{"compound": "NaLi2NpO4", "space_group": "I-4m2", "method": "r²SCAN+U", "magnitude of the Np spin magnetic moment with spin-orbit coupling [Bohr magnetons]": 1.61}